First-principles data

transition-state theory with Eckart tunneling on ωB97M-V//ωB97X-D3(BJ) gives the gas-phase protolysis Ti(N(CH3)2)4 + CH3OH → Ti(N(CH3)2)3(CH3O) + HN(CH3)2 (remark: this method missed its lab check on rates; overstated, as the saddle lies below the reactants) a log₁₀[k<sub>∞</sub>(100 °C)/(cm³ molec⁻¹ s⁻¹)] of -15.1, a log₁₀[k<sub>∞</sub>(200 °C)/(cm³ molec⁻¹ s⁻¹)] of -15.0, a log₁₀[k<sub>∞</sub>(300 °C)/(cm³ molec⁻¹ s⁻¹)] of -15.0 and a log₁₀[k<sub>∞</sub>(400 °C)/(cm³ molec⁻¹ s⁻¹)] of -14.9.

transition-state theory with Eckart tunneling on ωB97M-V//ωB97X-D3(BJ) predicts that the gas-phase addition WOCl4 + SiH4 → WH(SiH3O)Cl4 (remark: not checked against measurements; may be far slower at low pressure) has a log₁₀[k<sub>∞</sub>(100 °C)/(cm³ molec⁻¹ s⁻¹)] of -28.1, a log₁₀[k<sub>∞</sub>(200 °C)/(cm³ molec⁻¹ s⁻¹)] of -24.9, a log₁₀[k<sub>∞</sub>(300 °C)/(cm³ molec⁻¹ s⁻¹)] of -22.9 and a log₁₀[k<sub>∞</sub>(400 °C)/(cm³ molec⁻¹ s⁻¹)] of -21.4.